CoNi2Be7 (P4/mmm, #123) was studied in r2SCAN, where its heat of formation equals -0.25 eV per atom.